Task: estimate the HSE12 result for RbTlZn2As2 [No. 164].
Answer: theoretical minimum direct energy gap 1.355 eV

Q: What does DFT-r2SCAN give for LiNaBi2Se4 [P2/m]?
A: The cell volume per atom is 26 Å³/atom.

Task: estimate the DFT-r2SCAN result for Ni8PdAuSn2 [No. 2] (at 7.5 GPa).
Answer: cell volume per atom 12 Å³/atom

Task: estimate the GAM result for Cr5Al2CN2 [No. 166] (no spin).
Answer: D(E) averaged from about 0.4 eV below to about 0.4 eV above EF 1.109 states/eV per atom

Task: estimate the DFT-PBEsol result for Pb2CdBeSe4 [No. 156].
Answer: cell volume per atom 29 Å³/atom

Q: What does DFT-HSE06 give for CuGa2PSe2 [No. 119] (on the lattice of CuGa2AsSe2)?
A: The theoretical electronic band gap is 1.1 eV.

Q: What does DFT-r2SCAN give for FeNi3 [No. 123] (on the lattice of FePt3) (remark: doubtful)?
A: The D(E) averaged from about 0.4 eV below to about 0.4 eV above EF is 1.120 states/eV per atom, the spin polarization near the Fermi level is -27.91 %, the max. atomic spin moment ms is 3.623 μ_B and the μ_orb of the most magnetic element is 0.063 μ_B.
Experimentally, unstrained FeNi3 (Cu3Au type, Pm-3m) has an ordered moment of 2.97 μB (for Fe, ordered, neutron diffraction).

Task: estimate the DFT-r2SCAN result for InAu2Sb [No. 123].
Answer: cell volume per atom 23 Å³/atom